| Compound | Symmetry | System | Functional | Remark | Result |
|---|---|---|---|---|---|
| RaPtBr3Cl3 | Cm | - | HSE06 | - | density 5.008 g/cm3; average distance from each atom to its closest neighbor 2.487 angstrom; lattice parameter a 8.110 angstrom; b 10.35 angstrom; cell parameter along the c axis 6.615 angstrom; lattice angle β of the conventional cell 113.7 degrees |
| Pb7SSe4Te2 | I4mm, no. 107 | - | AM05 | - | computed largest spacing between adjacent energy levels near the Fermi level 0.410 eV; computed energy separation between the highest filled and lowest empty states 0.410 eV |
| Cs2CdGeTe4 | I-42m, no. 121 | - | WC | - | computed direct band gap 1.127 eV |
| Sc2IrO6(001) surface | P4_2/mnm, no. 136 | 4.7 Å slab | PBEsol | - | specific surface energy 1.58 J/m2 |
| ordered ZnS0.5Te0.5(11-20) surface | R3m, no. 160 | 8.1 Å slab | r2SCAN | - | ionization potential 5.74 eV |
| Ca2CrTaO6 | C2/m | neutral Ca vacancy, 40-atom cell | HSE06 | not the ground state; doubtful: the result may owe much to the strain of another method's geometry | computed largest spacing between adjacent energy levels near the Fermi level 1.562 eV; computed energy separation between the highest filled and lowest empty states 0.627 eV |
| V2MoAu(101) surface | P4/nmm, no. 129 | 9.0 Å slab | BEEF-vdW | - | mean density of states in a window of roughly ±0.2 eV centred on E_F 1.103 states/eV per atom |
| Na2ReI6 | P-31m, no. 162 | - | M06-SX | not the ground state | largest single-site spin moment (m_max) 0.963 μB |
| LiSnAs(10-11) surface | R-3m, no. 166 | 14.4 Å slab | LDA | - | ionization potential 3.78 eV |
| Ag5In3 | P3m1, no. 156 | neutral vacancy on the Ag sublattice (V_Ag) (site 1 of 5), in the silver-rich limit, using a cell of 32 atoms | WC | doubtful: it includes the strain energy of another functional's geometry | ΔE_f 0.79 eV |
| Ti2GaC MAX phase | P63/mmc | Ge substituting for C, 1 in 8 | LDA | doubtful: it includes the strain energy of another functional's geometry | energy of substitution 3.92 eV |
| Sr6SeTe5 | C2/m, no. 12 | - | HSE06 | - | lattice parameter a 8.119 angstrom; b 14.06 angstrom; cell parameter along the c axis 8.114 angstrom; density 4.728 g/cm3; average distance from each atom to its closest neighbor 3.259 angstrom; lattice angle β of the conventional cell 109.5 degrees |
| Ga2Se5 | C2/m, no. 12 | - | HSE12s | - | computed band gap 1.97 eV |
| HfSnS3Se | P-1, no. 2 | Cl atom occupying a Se lattice site (Cl_Se), 1/4 substitution | r²SCAN+D3(BJ)-ATM | - | energy of substitution -0.44 eV |
| PdAu | C2/m, no. 12 | Zn atom occupying an Au lattice site (Zn_Au), 1/18 substitution | LDA | - | mean density of states in a window of roughly ±0.4 eV centred on E_F 0.895 states/eV per atom |
| RbMgBi | P4/nmm | (100) surface, 7.4 Å film | HSE06 | - | average distance from each atom to its closest neighbor 3.176 angstrom; vertical distance between the film's topmost and bottommost nuclei 5.341 angstrom; minimum interatomic distance 2.833 angstrom |